Within GGA-PBEsol, Al3CoMn2 (P4/mmm) is found to have an electronic density of states near the Fermi level (within about 0.2 eV) of 0.466 states/eV per atom, a spin polarization P close to the Fermi level of -27.92 %, a Hill shear modulus of 96.38 GPa, a VRH Young's modulus of 238.6 GPa, a C11 of 312.0 GPa and a C12 of 71.08 GPa. GeVAsO6 (P312) was studied in PBEsol+DMFT, where its long-time d-shell moment in the paramagnet (maximum over sites) equals 0.262 μ_B, its maximum equal-time d-shell moment equals 1.496 μ_B and its quasiparticle mass renormalisation equals 1.256.